DFT results

monoclinic Nb2AsP (Cm, monoclinic) / PBE / average distance between Nb and its 6 nearest neighbours: 2.591 Å